First-principles data

Compound	Space group	Case	Method	Remark	Result
F substituting for O in an orthorhombic Hf₀.₅Zr₀.₅O₂ stack between TiN(111) electrodes with 5.6 nm⁻² excess O	-	in Hf₀.₅Zr₀.₅O₂ (orthorhombic), d = 3.8 Å from the outer electrode plane at interface 1, bonded neighbors 2 Hf + 1 Zr, 6.3x10^13 cm^-2	LAK	one site in one model	number of electrons transferred from the defect to the electrode (Bader) 0.32; Bader charge of the F atom -0.82 e
amorphous InGaZnO_x (In/Ga/Zn molar ratio 2/3/1)	-	O atom (bonded to 1 In and 2 Ga; 3.93 Å from the defect) at an O vacancy holding one H (charge +1; as H on metal; the missing O was bonded to 2 In and 1 Ga; nearest metals Ga at 1.7 Å, In at 2.1 Å, In at 3.3 Å, In at 3.5 Å and Ga at 3.6 Å)	r²SCAN	not checked against measurements; a learned potential made the glass; without the cell's charged background, about 0.2 eV higher per unit of positive charge; with the core hole its sign may differ	initial-state oxygen 1s core-electron binding energy minus its mean value in the film without defects 0.17 eV; initial-state contribution to the O 1s binding energy shift, referenced to the same atom with no defect present 0.01 eV
O at a subsurface interstitial site of the Ni/Si-terminated NiSi(111) surface	-	axes b < a < c, the most weakly bound atom of an adsorbed layer of 5.2 O atoms/nm² (4 per cell), with the others left on the surface, most stable site up to 2.15 Å deep	rev-vdW-DF2	this method missed its lab check on pure metals; the layer reconstructs the surface, and other reconstructions may be lower	energy referenced to oxygen adsorbed on the surface 1.52 eV
loss of one H atom from adsorbed SiHI to the surface, forming SiI* and H*, on Si-terminated TaSi₂(101̄2)	-	-	harmonic transition-state theory on optB88-vdW//rev-vdW-DF2	the same calculation in rev-vdW-DF2 missed its lab check on barriers	log10(k1/s⁻¹), forward step, T = 200 °C 13.0; log10(k1/s⁻¹), forward step, T = 300 °C 13.0; log10(k1/s⁻¹), forward step, T = 400 °C 13.1; common logarithm of the rate constant of the back reaction in s⁻¹ per site, at 300 °C and unit coverages 10.6
amorphous InGaZnO4	-	Zn atom (bonded to 4 O; 3.73 Å from the defect) at interstitial H (charge -1; as a hydroxyl; nearest metals Zn at 2.4 Å, Zn at 2.4 Å, Zn at 2.5 Å, In at 2.7 Å and Ga at 2.8 Å)	LAK on r2SCAN geometries	such values missed their lab check; a learned potential made the glass; metals trap two of the electrons, and in HSE06 such forms are almost never as stable as charge +1; includes a lasting rearrangement of the glass	⁶⁷Zn quadrupole coupling C_Q (eQV_zz/h) 23.6 MHz
amorphous In2O3	-	In atom (neighbours O at 2.14, 2.15, 2.17, 2.20 and 2.20 Å; nearest metal In at 3.12 Å; 2.14 Å from the defect) at an O vacancy (charge +2; the missing O was bonded to 3 In; nearest metals In at 2.1 Å, In at 2.5 Å, In at 3.3 Å, In at 3.4 Å and In at 3.5 Å)	HSE06 on r2SCAN geometries	such values missed their lab check, which had only other elements; a learned potential made the glass; includes a lasting rearrangement of the glass; the sign means little, as η is near 1	QCC C_Q for In-115 206 MHz; quadrupolar asymmetry parameter ηQ 0.95
layered hexagonal (held flat) GaN with In on 41.7% of the cation sites	-	stress-free, one quasi-random Ga28In20N48 cell	HSE06 on r2SCAN+rVV10 geometries	this method missed its lab check	calculated band-gap energy (counting any defect levels) 1.79 eV
gas-phase reaction GeH₂(NH₃)⁻ (weakly bound complex) → GeH₂⁻ + NH₃	-	-	ωB97M-V//ωB97X-D3(BJ)	not checked against measurements	dissociation energy at 0 K 0.23 eV
clean Rh(111) surface	-	surface Rh atom (bonded to 9 Rh, and to Cl and Al of the adsorbate; 0.1 Å above the adsorbate-free surface's top heavy atom; one of 2 alike) beside reacted AlCl3 (split into AlCl2 (on Rh) and Cl (on Rh)), adsorbate coverage of 1.01 per nm²	r2SCAN+rVV10	other products may be lower	shortest Rh–Rh bond 2.68 Å; largest bonded Rh–Rh distance 2.77 Å; Rh–Cl bond length to the adsorbate 2.41 Å; Rh–Al bond length to the adsorbate 2.52 Å
gas-phase ion-pair dissociation e⁻ + C₂F₃ → C₂F₂⁺ + F⁻ + e⁻	-	parent molecule: trifluorovinyl radical	r2SCAN-D4//ωB97X-D3(BJ)	not checked against measurements	thermodynamic threshold energy at 0 K 10.93 eV
gas-phase dissociation In(hfac) → In + hfac	-	hfac: hexafluoroacetylacetonato	PBE0-D3(BJ)//ωB97X-D3(BJ)	not checked against measurements	dissociation energy at 0 K 4.19 eV
Ga₂Se₃ analogue of monolayer α-In₂Se₃	-	in a form that is polar, but stacked as AbBaC, on the polar form's lattice	r2SCAN+rVV10	not checked against measurements	E − E_polar 8.36 meV per 5-atom cell
clean (101̄0) surface of AlN	-	C atom (bonded to 3 H and N; one of 4 alike) of intact adsorbed SiMe2(NMe2)2, adsorbate coverage of 1.08 per nm²	r2SCAN ΔSCF on r2SCAN+rVV10 geometries	its lab check passed, but had no case like this; at best metastable, as a reacted form is lower	C 1s binding energy (referenced to the vacuum level of the adsorbate-free surface, calibrated to one measured line) 291.49 eV
amorphous Ta2O5 with 4.7 OH per nm²	-	reaction [C2H3O2]H* + Ru(EtCp)2 → [C2H3O2]Ru(EtCp)* + EtCpH (Ru(EtCp)2 = bis(ethylcyclopentadienyl)ruthenium) at a full inhibitor layer of acetic acid (bound by AcOH + OH* → C2H3O2* + H2O; 3.9 per nm²), 1.27 nm² cell, gas at 10 Pa	transition-state theory on ωB97M-V//r2SCAN+rVV10	not checked against measurements; one patch of a glass that a learned potential made; the reference layer relaxed to a lower form; the slab has a lower form; with estimated vibrations	Arrhenius activation energy for reaction from the adsorbed state (250 °C) 1.78 eV; log10 of the first-order rate constant for reaction of the adsorbed species, in s⁻¹, at 250 °C -3.3; common logarithm of the rate coefficient for the reverse process (per second) at 250 °C 7.7; EA (Arrhenius) for volatile product desorption at 250 °C 0.60 eV; base-10 logarithm of the product desorption rate constant in s⁻¹ at 250 °C 9.2; lg of the reactive collision probability at the surface at 250 °C -13.6
clean Cu(111) surface	-	reaction MoO2Cl2 → MoO2Cl* + Cl* at a full inhibitor layer of acetic acid (bound by AcOH → C2H3O2* + ½ H2; 6.7 per nm²), less one molecule per cell,, A = 1.48 nm² per cell	optB88-vdW//r2SCAN+rVV10	not checked against measurements; the inhibitors move aside, over an unknown barrier	reaction energy to the adsorbed products, relative to the separated reactants -0.95 eV
InSb	F-43m	inclusion of four hexagonally stacked layers on (111), both faces together	r²SCAN	-	normal displacement across the fault (positive for expansion) 0.05 Å; change in electron potential energy across the fault in the direction of the cation face -0.001 eV
the reaction cyclo[C(C(C)(CH3))CHCC(C)CHCH]* → cyclo[C(C(C)(CH2))CHCC(C)CHCH]* + H* on Ru(10-11)	-	-	RPBE//rev-vdW-DF2	not checked against measurements	reaction energy relative to isolated adsorbed species, without coadsorbate interactions 0.34 eV
zinc-blende GaP	F-43m	vanadium (V, which isn't a vacancy) on Ga's site	r2SCAN with HSE06 band edges	this method missed its lab check on levels	ZPL (h⁺ capture at q = -1) 1.70 eV; Franck–Condon shift for hole capture at charge -1 0.17 eV; ⟨ħω⟩ (h⁺ capture, initial q = -1) 28 meV; S (Huang–Rhys, lower bound) for h⁺ capture at q = -1 5.8; classical NMP hole-capture barrier (initial charge state -1) 3.58 eV; PL band width W(300 K) for hole capture by the -1 state 0.23 eV
loss of one H atom from adsorbed AlH₃I to the surface, forming AlH₂I* and H*, on Al-terminated Al₃Ti(110)	-	-	r2SCAN+rVV10//rev-vdW-DF2	this method puts whole depositions too far uphill	reaction energy relative to isolated adsorbed species, without coadsorbate interactions -0.11 eV
hydroxylated m-HfO₂(1̄11) (2.3 terminal OH nm⁻², 2.3 bridging OH nm⁻²)	-	reaction O-H* + TaCl5 → O-TaCl4* + HCl (first ligand exchange), A = 1.31 nm² per surface cell	r2SCAN+rVV10	other bonds change too	length of the newly formed Ta-O bond in the product 1.80 Å
amorphous InGaZnO_x (In/Ga/Zn molar ratio 2/1/2)	-	In atom (with a share of the trapped electrons; neighbours O at 2.16, 2.17, 2.20 and 2.25 Å; H at 2.32 Å; nearest metal In at 2.88 Å; 2.04 Å from the defect) at an O vacancy holding one H (charge -1; as H on metal; the missing O was bonded to 2 In, 1 Ga and 1 Zn; nearest metals Zn at 1.9 Å, In at 2.0 Å, In at 2.5 Å, Ga at 2.6 Å and Zn at 3.2 Å)	HSE06 ΔSCF on r2SCAN geometries	not checked against measurements; a learned potential made the glass; metals trap two of the electrons, and in HSE06 such forms are almost never as stable as charge +1; without the cell's charged background, about 0.2 eV higher per unit of positive charge	In 3d core-level binding energy shift relative to the In average in the defect-free film -0.06 eV
gaseous RuCl2(OH)⁻	-	quintet, anion of: dichloro(hydroxo)ruthenium	B2GP-PLYP-D3(BJ)//ωB97X-D3(BJ)	-	ΔE_elec(triplet − quintet) 0.32 eV
clean (110) surface of GaAs	-	surface As atom (bonded to H and 3 Ga; 0.4 Å below the adsorbate-free surface's top heavy atom) beside reacted HCl (split into Cl (on Ga) and H (on As)), adsorbate coverage of 0.74 per nm²	r2SCAN ΔSCF on r2SCAN+rVV10 geometries	its lab check passed, but had no case like this; other products may be lower	As 3d5/2 relative binding energy (substrate line set to zero) 0.83 eV; As 3d5/2 XPS shift due to initial-state effects, measured from the substrate's own peak 0.49 eV; final-state component of the As 3d5/2 CLS (referenced to the substrate line) 0.34 eV
vdW heterobilayer with MoSe₂ as the bottom layer and H-MoSTe as the top layer (Te-Mo-S, Te at the interface) in AbA CbC registry	-	sites labeled bottom to top, uppercase for anions and lowercase for cations, strained to the same lattice parameter	HSE06 on r2SCAN+rVV10 geometries	not checked against measurements	calculated band-gap energy 0.97 eV
one platinum atom on an unsupported hexagonal BN monolayer with a 21.8° tilt boundary of five- and seven-membered rings, with B-B bonds	-	adsorbed state for incidence from below	r2SCAN+rVV10	this method missed its lab check	z − z_mid, with z_mid the mid-plane of the sheet -2.10 Å
clean W(110) surface	-	reaction [C4H10O3P]H* + Hf(NMe2)4 → [C4H10O3P]Hf(NMe2)3* + HNMe2 (Hf(NMe2)4 = tetrakis(dimethylamido)hafnium) at a full inhibitor layer of butylphosphonic acid (bound by BuPO3H2 → PC4H10O3* + ½ H2; 5.4 per nm²), less one molecule per cell,, A = 1.48 nm², P = 10 Pa	transition-state theory on r2SCAN+rVV10	not checked against measurements; the reference layer relaxed to a lower form; with estimated vibrations	Arrhenius activation energy for reaction from the adsorbed state (250 °C) 1.34 eV; log10 of the prefactor of the reaction from the adsorbed state in s⁻¹ at 250 °C 8.5; log10 of the first-order rate constant for reaction of the adsorbed species, in s⁻¹, at 250 °C -4.4; lg of the reactive collision probability at the surface at 250 °C -17.6
p(2×1)-O/Mo(110) (0.5 ML, threefold hollow)	-	C atom (bonded to H, C and N; one of 2 alike) of intact adsorbed imidazole, adsorbate coverage of 0.89 per nm²	RPBE ΔSCF on r2SCAN+rVV10 geometries	not checked against measurements; at best metastable, as a reacted form is lower	core-level C 1s binding-energy shift (relative to C bonded to H, C and N in gaseous imidazole, 1.37 and 1.37 Å from its heavy neighbours, after adding the adsorbate-free surface's work function) -0.34 eV
clean Pt(111) surface	-	one impact of a neutral 4 eV Xe atom, incidence angle 45° from the surface normal, impact parameters 0.44 and 1.89 Å to two top-layer Pt atoms, slab at 0 K	r2SCAN molecular dynamics	one trajectory, not a mean	final kinetic energy Ek of the atoms left behind after a 449 fs simulation 0.42 eV; net potential energy gained by the end of the 449 fs simulation 0.66 eV; energy extracted by the damping forces emulating the rest of the solid over the whole 449 fs run 0.43 eV
a-Si₃N₄ with an areal density of 4.3 per nm² for NH₂ and 4.3 per nm² for NH	-	reaction [C6H5S]* + HfCp(NMe2)3 → NMe2* + [C6H5S]Hf(C5H5)(NMe2)2 (HfCp(NMe2)3 = (cyclopentadienyl)tris(dimethylamido)hafnium) at a full inhibitor layer of benzenethiol (bound by PhSH + NH2* → C6H5S* + NH3; 3.4 per nm²), A = 1.16 nm² per cell	ωB97M-V//r2SCAN+rVV10	not checked against measurements; from a constrained structure, not a true saddle; its edge-sharing tetrahedra may be unusually reactive; one patch of a glass that a learned potential made; the slab has a lower form	transition-state energy referenced to the reactants at infinite separation 4.79 eV; barrier height measured from the adsorbed state 5.68 eV
cyclo[CH₂CH₂CH₂CHCH]_ads → cyclo[CH₂CH₂CHCHCH]_ads + H_ads at the Al/Co-terminated CoAl(110) surface	-	-	optB88-vdW//rev-vdW-DF2	not checked against measurements	reaction energy relative to isolated adsorbed species, without coadsorbate interactions -0.14 eV
Si(100)-(2×1), with one Cl on each dimer atom	-	etch step (*Si)2SiCl2 + Cl(g) → (*Si)SiCl3 + *Si• (Cl• breaking the Si-Si back bond; once the site has reacted with 1 Cl2), 1.18 nm² cell	RPBE//r2SCAN+rVV10	r2SCAN+rVV10 missed its lab check on barriers; includes the strain of a crowded layer; semilocal DFT tends to lower or remove radicals' barriers; the path was followed in a higher electronic state; the saddle may be that of another motion; without the halogen atom's spin-orbit coupling	energy of the TS referenced to the separated reactants 0.13 eV
substitutional In on an Hf site near the amorphous HfO₂/amorphous InGaZn₄O₇ interface	-	0.7 Å into the amorphous HfO2 from interface 1, at a site bonded to 5 O, Fermi level at the VBM of amorphous InGaZn4O7, against tetragonal In and hcp Hf	r²SCAN	one site in one model; not checked against measurements	formation energy (q = +1) 6.48 eV; formation energy (q = 0) 7.01 eV; formation energy (q = -1) 7.66 eV